DFT results

We ran PET-MAD-S 1.6 (machine-learned potential) on Zr2MoRh intermetallic (Fm-3m, #225) and found that its lowest zone-center optical phonon frequency (negative if imaginary) is 153.7 cm^-1.

We ran EAM (force field) on Co2Pt2NiAl intermetallic (P4mm, #99) (remark: doubtful: it relaxed to a cell whose proportions differ from the given one's by over 8%) and found that its lowest zone-center optical phonon frequency (negative if imaginary) is 61.42 cm^-1.

When Co7Cu intermetallic (Imm2, #44) is calculated with MACE-MPA-0 (machine-learned potential), the lowest zone-center optical phonon frequency (negative if imaginary) is 99.74 cm^-1.

We ran MEAM (force field) on Mn4Co3Ni intermetallic (P4/mmm, #123) and found that its lowest zone-center optical phonon frequency (negative if imaginary) is 97.77 cm^-1.

We ran PET-OMat-S (machine-learned potential) on Ca2Au2Al intermetallic (C2/c, #15) and found that its lowest zone-center optical phonon frequency (negative if imaginary) is 44.45 cm^-1.

We ran r²SCAN on RhCo3Ni2 (P3m1) and found that its lowest zone-center optical phonon frequency (negative if imaginary) is 51.43 cm^-1.

We ran PET-OMat-S (machine-learned potential) on RuNi3Cu2 (P3m1) and found that its lowest zone-center optical phonon frequency (negative if imaginary) is 63.94 cm^-1.

When titanium bismuth nitride (Ti6Bi2N) (P-3m1, #164) is calculated with GGA-PBEsol, the lowest zone-center optical phonon frequency (negative if imaginary) is 78.10 cm^-1.

We ran MACE-MPA-0 (machine-learned potential) on As2Ga4InSb3 (I-4m2, #119) and found that its lowest zone-center optical phonon frequency (negative if imaginary) is 39.84 cm^-1.

When Ti2Au3 intermetallic (P4/nmm, #129) is calculated with MACE-MPA-0 (machine-learned potential), the lowest zone-center optical phonon frequency (negative if imaginary) is 49.73 cm^-1.

We ran EAM (force field) on Ti8Ta (I4/mmm) and found that its lowest zone-center optical phonon frequency (negative if imaginary) is 105.3 cm^-1.

When MgS4SeZn4 (Imm2, #44) is calculated with MACE-MPA-0 (machine-learned potential), the lowest zone-center optical phonon frequency (negative if imaginary) is 55.69 cm^-1.

When Zr2InAl intermetallic (I4/mmm, #139) is calculated with GGA-PBEsol, the lowest zone-center optical phonon frequency (negative if imaginary) is 126.8 cm^-1.

We ran GGA-PBEsol on Ni7In3 intermetallic (C2/m, #12) and found that its lowest zone-center optical phonon frequency (negative if imaginary) is 83.62 cm^-1.

We ran PET-OMat-S (machine-learned potential) on Rh3Ga intermetallic (Pmmn, #59) and found that its lowest zone-center optical phonon frequency (negative if imaginary) is 102.3 cm^-1.

We ran MACE-MPA-0 (machine-learned potential) on cadmium tin oxide (CdSnO3) (P2_1/m, #11) and found that its lowest zone-center optical phonon frequency (negative if imaginary) is 45.31 cm^-1.

When iron rhodium sulfide (FeRhS4) (P2_1/c, #14) is calculated with GGA-PBEsol, the lowest zone-center optical phonon frequency (negative if imaginary) is 143.3 cm^-1.

We ran EAM (force field) on MgTiNi intermetallic (P4/nmm, #129) and found that its lowest zone-center optical phonon frequency (negative if imaginary) is 104.2 cm^-1.

When V2Fe intermetallic (P-3m1, #164) is calculated with PET-OMat-S (machine-learned potential), the lowest zone-center optical phonon frequency (negative if imaginary) is 228.3 cm^-1.

When CN2O3Ti6 (C2/m, #12) is calculated with GGA-PBEsol, the lowest zone-center optical phonon frequency (negative if imaginary) is 182.3 cm^-1.

When Au3Ag2Sn2 intermetallic (C2/m, #12) is calculated with GGA-PBEsol, the lowest zone-center optical phonon frequency (negative if imaginary) is 38.35 cm^-1.

When HgNaPS4 (I-4, #82) is calculated with PET-OMat-S (machine-learned potential), the lowest zone-center optical phonon frequency (negative if imaginary) is 21.82 cm^-1.

When PdNi4 intermetallic (C2/m, #12) is calculated with PET-OMat-S (machine-learned potential), the lowest zone-center optical phonon frequency (negative if imaginary) is 134.2 cm^-1.

When CaLa2Ag6 (P6/mmm) is calculated with PET-OMat-S (machine-learned potential), the lowest zone-center optical phonon frequency (negative if imaginary) is 59.36 cm^-1.

We ran GGA-PBEsol on Ag7Al3 intermetallic (Pmm2, #25) and found that its lowest zone-center optical phonon frequency (negative if imaginary) is 25.16 cm^-1.

When ThTlTe2Br (P21/m) is calculated with PET-OMat-S (machine-learned potential), the lowest zone-center optical phonon frequency (negative if imaginary) is 16.07 cm^-1.

When AuAg4 intermetallic (I4/m, #87) is calculated with EAM (force field), the lowest zone-center optical phonon frequency (negative if imaginary) is 91.79 cm^-1.

When RhCu5Al6 (Cmmm) is calculated with GGA-PBEsol, the lowest zone-center optical phonon frequency (negative if imaginary) is 27.06 cm^-1.

When AgInBi intermetallic (F-43m, #216) is calculated with PET-OMAD-S (machine-learned potential), the lowest zone-center optical phonon frequency (negative if imaginary) is 84.03 cm^-1.

When Y3RuAu2 intermetallic (P4/mmm, #123) is calculated with PET-OMat-S (machine-learned potential), the lowest zone-center optical phonon frequency (negative if imaginary) is 47.51 cm^-1.

When Pt3Ni5 intermetallic (R3m, #160) is calculated with MACE-MPA-0 (machine-learned potential), the lowest zone-center optical phonon frequency (negative if imaginary) is 36.33 cm^-1.

When nickel zinc arsenide (Ni5Zn2As) (I4/mmm, #139) is calculated with GGA-PBEsol, the lowest zone-center optical phonon frequency (negative if imaginary) is 126.5 cm^-1.